First-principles data

With PBE+D3(BJ), we obtain for ordered InP<sub>0.75</sub>As<sub>0.25</sub> [#8] ((010) in-plane biaxial strain of +0.5%) a calculated VBM–CBM gap of 0.27 eV.

Experiment gives InSb (zincblende, F-43m) a band gap of 0.17 eV (300 K). With DFT-HSE06, we obtain for InSb [Pmmn] a calculated VBM–CBM gap of 0.00 eV.